Calculated properties

Pa8TiS17 (C2/m) by r²SCAN → magnetization 0.20 T, spin polarization at E_F 100 %
CdAl3(BO3)4 (R32) by r²SCAN → magnetization 0.065 T, spin polarization at E_F -99 %
CuCo2Fe3(PO4)6 (R3) by r2SCAN+U → magnetization 0.083 T
AgTi4Se8 (R-3m) by r²SCAN → magnetization 0.031 T, spin polarization at E_F 41 %